First-principles data

S on O's site in monoclinic HfO2 in P21/c (on the O site with 3 Hf neighbours at a mean 2.08 Å, net spin 1 μB at charge +3 and 0 μB at charge +2) was studied in hybrid DFT (HSE06) (remark: it has rearranged away from the named sites; one charge is never the lowest (negative U)), where its mass-weighted displacement ΔQ between the charge states (+3/+2) equals 4.88 amu^½ Å and its largest displacement of an atom between the charge states (+3/+2) equals 0.44 Å.

An As–vacancy defect pair (As_Si–V_C) in 4H-CSi (on the hexagonal C and hexagonal Si sites, net moment 0 μB at charge +1 and 1 μB at charge 0) was studied in hybrid DFT (HSE06), where its mass-weighted displacement ΔQ between the charge states (+1/0) equals 1.87 amu^½ Å and its largest displacement of an atom between the charge states (+1/0) equals 0.21 Å.

Within DFT (r2SCAN), Os on the Si site (Os_Si) in β-N4Si3 (overall spin moment 0 μB when the defect charge is 0, 1 μB when it is -1) is found to have a mass-weighted displacement ΔQ between the charge states (0/-1) of 2.12 amu^½ Å and a largest displacement of an atom between the charge states (0/-1) of 0.15 Å.